Simulation summary

CH3NH2 adsorbed on Al/Co-terminated CoAl(110) was studied in detailed balance with unit sticking on rev-vdW-DF2 (remark: this method missed its lab check on binding energies), where its log10 of the desorption rate constant in s⁻¹ at 200 °C equals 6.0, its log10 of the desorption rate constant in s⁻¹ at 300 °C equals 7.8 and its log10 of the desorption rate constant in s⁻¹ at 400 °C equals 9.1.
adsorbed MoOI4 on the Mo–Si-terminated t-MoSi2(110) surface (t = tetragonal) was studied in detailed balance with unit sticking on rev-vdW-DF2 (remark: this method missed its lab check on binding energies), where its log10 of the desorption rate constant in s⁻¹ at 200 °C equals -49.4, its log10 of the desorption rate constant in s⁻¹ at 300 °C equals -37.5 and its log10 of the desorption rate constant in s⁻¹ at 400 °C equals -29.1.